{"compound": "Pb2SeTe", "space_group": "R-3m", "system": "(11-20) surface, 4.4 Å film", "method": "LAK", "remark": "doubtful: it includes the strain energy of another functional's geometry", "surface energy σ [J m-2]": 0.2}
{"compound": "trigonal Ga₃PAsSb(112̄0) slab", "space_group": "P3m1", "system": "6.1 Å film", "method": "PBEsol", "surface energy σ [J m-2]": 0.6}
{"compound": "HfSnO4", "space_group": "Cmmm", "system": "(010) surface, 3.4 Å film", "method": "LDA", "remark": "doubtful: it includes the strain energy of another functional's geometry", "surface energy σ [J m-2]": 2.3}
{"compound": "hexagonal TiSiC₂(112̄0) slab", "space_group": "P6₃mc", "system": "8.1 Å film", "method": "PBEsol", "remark": "doubtful: it includes the strain energy of another functional's geometry", "surface energy σ [J m-2]": 2.2}
{"compound": "Au2Cu5", "space_group": "C2/m", "system": "(100) surface, 4.4 Å film", "method": "PBEsol", "surface energy σ [J m-2]": 1.5}
{"compound": "tetragonal cupric oxide (CuO)", "space_group": "P4₂/mmc", "system": "(101) surface, 7.6 Å film", "method": "PBEsol", "surface energy σ [J m-2]": 0.8}
{"compound": "monoclinic Co₂GeSi(100) slab", "space_group": "P2₁", "system": "4.5 Å film", "method": "PBEsol", "remark": "doubtful: it includes the strain energy of another functional's geometry", "surface energy σ [J m-2]": 1.7}
{"compound": "monoclinic Mo₃W(100) slab", "space_group": "C2/m", "system": "4.4 Å film", "method": "rev-vdW-DF2", "remark": "doubtful: it includes the strain energy of another functional's geometry", "surface energy σ [J m-2]": 3.2}
{"compound": "rhombohedral CdSnTe₂(112̄0) slab", "space_group": "R3̄m", "system": "6.5 Å film", "method": "PET-OMat-S (machine-learned potential)", "surface energy σ [J m-2]": 0.3}
{"compound": "Co2NiSi6", "space_group": "I4/mmm", "system": "(100) surface, 5.6 Å film", "method": "PBEsol", "remark": "doubtful: the cells may differ in a second way, such as a distortion that only some of them made, so their differences needn't come from the stated change", "surface energy σ [J m-2]": 1.9}
{"compound": "monoclinic NiCoGeSi(010) slab", "space_group": "P2₁/m", "system": "9.7 Å film", "method": "r2SCAN", "remark": "doubtful: it includes the strain energy of another functional's geometry", "surface energy σ [J m-2]": 1.9}
{"compound": "fluorite-type CoSi2", "space_group": "Fm-3m", "system": "(111) surface, 15.5 Å film", "method": "r2SCAN", "surface energy σ [J m-2]": 1.7}
{"compound": "orthorhombic AlGa₂AsSb₂(010) slab", "space_group": "Imm2", "system": "8.5 Å film", "method": "PET-MAD-S 1.6 (machine-learned potential)", "surface energy σ [J m-2]": 0.6}
{"compound": "trigonal Cd₂HgS₂Se(112̄0) slab", "space_group": "P3m1", "system": "4.3 Å film", "method": "r2SCAN", "remark": "doubtful: it includes the strain energy of another functional's geometry", "surface energy σ [J m-2]": 0.3}
{"compound": "orthorhombic MoTa(100) slab", "space_group": "Cmmm", "system": "9.6 Å film", "method": "PBE", "remark": "doubtful: it includes the strain energy of another functional's geometry", "surface energy σ [J m-2]": 3.2}
{"compound": "FeGa3", "space_group": "P42/mnm", "system": "(001) surface, 16.2 Å film", "method": "LDA", "remark": "doubtful: it includes the strain energy of another functional's geometry", "surface energy σ [J m-2]": 2.0}